{"formula": "K2BeO2", "sg": "P21/c", "xc": "DFT-r2SCAN", "frequency ω of the strongest infrared-active mode [cm^-1]": 1040, "intensity of the strongest infrared line [km/mol]": 685, "total integrated IR intensity [km/mol]": 2052, "highest infrared-active longitudinal optical mode frequency [cm^-1]": 1124}